protolytic elimination of HCl from Nb(CH3O)2Cl3 + CH3OH to form Nb(CH3O)3Cl2 in the gas phase by ωB97X-D3(BJ) → length of the reacting Nb–Cl bond in the first reactant 2.34 angstrom, MBO of the reacting Nb–Cl bond in reactant 1 0.92, q_Hirshfeld(Nb) in the first reactant 0.82 e, internuclear distance of the reacting H–O bond in the second reactant 0.96 angstrom, Mayer bond order of the second reactant's reacting hydrogen–oxygen bond 0.98